wurtzite ZnO (space group P63mc) (at 8 GPa) was studied in GGA-PBEsol, where its bulk modulus equals 182 GPa. Experiment gives ZnO (hexagonal, P63mc) at ambient pressure a bulk modulus of 143 GPa (polycrystal, 293 K). Within GGA-PBEsol, cooperite (PtS) (pressurized to 3 GPa) is found to have a change in volume of -2.053 %. Within WC, Ag2PtCl6 (space group Fm-3m) is found to have a mean electron mass of 0.47 m_e. Ag2InSn (space group P4/mmm) was studied in LDA, where its volume equals 20 Å³/atom.